According to r2SCAN, a neutral In interstitial in Zr3Co2In3 (P31m) (24-atom cell) has a mean density of states in a window of roughly ±0.4 eV centred on E_F of 0.625 states/eV per atom.
According to LDA, Sr3Hg2Sn2 (Immm, No. 71) has a mean density of states in a window of roughly ±0.4 eV centred on E_F of 0.470 states/eV per atom.